DFT results

## rhombohedral Cu₂NiCo (No. 160), (112̄0) surface plane, 5.0 Å slab
PET-OMat-S (machine-learned potential) results
surface formation energy: 2.1 J/m2